Ga2Al4P3As3 (space group Pm), substitutional S on the As site (site 3 of 3), 1 out of 6; DFT (LDA); calculated largest energy gap near the Fermi level: 1.183 eV; calculated ε(lowest unoccupied) − ε(highest occupied): 0.000 eV
Rb2Ni3S4 (space group Fmmm); GW (G₀W₀@PBEsol); calculated largest energy gap near the Fermi level: 1.661 eV; calculated ε(lowest unoccupied) − ε(highest occupied): 1.661 eV
orthorhombic perovskite LaGaO3; r²SCAN0; calculated largest energy gap near the Fermi level: 6.860 eV; calculated ε(lowest unoccupied) − ε(highest occupied): 6.860 eV; vs experimental value: band gap = 4.4 eV (orthorhombic perovskite)
ScIn3S6 (space group P21/m), substitutional Y on the Sc site, 1 out of 4; DFT-HSE06; calculated largest energy gap near the Fermi level: 2.050 eV; calculated ε(lowest unoccupied) − ε(highest occupied): 2.050 eV